Se6 Sn1 Ti1 Zr1 in R3, no. 146, at the lattice parameters of HfZrSnSe6 | optB86b-vdW | electronic DOS in a window of about ±0.2 eV centered on the Fermi energy: 0.267 states/eV per atom